Computed values

At the DFT (PBEsol) level, O_S (next to 2 Cu and 2 Ge) in orthorhombic Cu2GeS3 [Imm2] (site fraction 1/15) shows a substitutional energy of -0.80 eV.